Computed values

r²SCAN gives a (111)-oriented orthorhombic LaSnGe surface (Cmcm, #63) (another cut) a surface energy of 0.73 J m-2.